## Sc2RhB6 in Pbam
DFT-r2SCAN results
magnetic moment: 0.00 μB per atom

## Pd7Cu in Fm-3m
DFT-r2SCAN results
modulus of elasticity in shear: 58 GPa
Young's modulus of elasticity: 157 GPa

## Y3GaO6 in Cmc21, temperature: 300, grain: 1
DFT-r2SCAN results
maximum directional lattice thermal conductivity at 300 K from the Boltzmann transport equation with r2SCAN: 7.20 W m⁻¹ K⁻¹
directionally averaged lattice thermal conductivity κ_l at 300 K for a monoisotopic composition (Peierls–Boltzmann equation, r2SCAN): 5.71 W m⁻¹ K⁻¹
four-phonon contribution to the total scattering rate of heat-carrying phonons at 300 K (BTE, r2SCAN): 5.0 %
phonon mean free path at 50% cumulative lattice thermal conductivity at 300 K (BTE, r2SCAN): 51.5 nm
lattice thermal conductivity along the a axis at 300 K from the Boltzmann transport equation with r2SCAN: 5.55 W m⁻¹ K⁻¹
κ_L along b at 300 K (r2SCAN, phonon BTE): 4.36 W m⁻¹ K⁻¹

## Ni12Ga3Sn in Im-3m
DFT-r2SCAN results
volume per atom: 11.5 Å^3/atom